DFT results

formula	space group	theory	width of hyperbolic range [eV]	mean interband ε2 from 800 to 2500 nm
Ti5Mo4Zn	P4/mmm	r2SCAN meta-GGA	0.00	44
La2RhGa intermetallic	P21/m	r2SCAN meta-GGA	0.00	48
V6W5Al	Cmmm	r2SCAN meta-GGA	0.00	65
NbSn5	Pmma	r2SCAN meta-GGA	0.00	46
ordered Ta0.3Nb0.7	C2/m	r2SCAN meta-GGA	0.00	11
CrRh5Pd2 intermetallic	I4/mmm	r2SCAN meta-GGA	0.00	80
ScHf2Pt3 intermetallic	Pmmn	r2SCAN meta-GGA	0.00	35
ordered Fe2CoSn0.5Si0.5	P-4m2	r2SCAN meta-GGA	0.00	16
Mg8Zn intermetallic	I4/mmm	r2SCAN meta-GGA	0.00	58
calcium gallium phosphide Ca3GaP	Pnma	r2SCAN+rVV10	0.65	12
lanthanum nickel carbide	Amm2	r2SCAN meta-GGA	0.17	7.5
La3Mg3IrPd2 intermetallic	P-62m	r2SCAN meta-GGA	0.00	41
CaZn2Ga intermetallic	Amm2	r2SCAN meta-GGA	0.00	37
PdIn6Bi2 intermetallic	P-62m	r2SCAN+rVV10	0.00	75
Mg4NiIn intermetallic	C2/c	r2SCAN meta-GGA	0.00	57
Ba3Pd2Bi7 intermetallic	Cmmm	r2SCAN+rVV10	0.00	33
Y6CuAg5 intermetallic	Immm	r2SCAN meta-GGA	0.00	28
magnesium rhodium germanide Mg3Rh4Ge	I4/mmm	r2SCAN meta-GGA	0.00	19
SrCaSn2	P4/mmm	r2SCAN meta-GGA	0.09	16
Nb2PtAu intermetallic	I4/mmm	r2SCAN meta-GGA	0.00	41
nickel palladium selenide Ni3PdSe8	C2/m	r2SCAN+rVV10	0.00	23
Mg3Cu2 intermetallic	P4/mbm	r2SCAN meta-GGA	0.00	67
LiPt2Al intermetallic	I4/mmm	r2SCAN meta-GGA	0.00	20
nickel palladium germanide NiPdGe	P4/nmm	r2SCAN meta-GGA	0.00	37